Q: What does r2SCAN give for Rb2CdGeS4 (space group I-4)?
A: The volume per atom is 28.7 Å³/atom.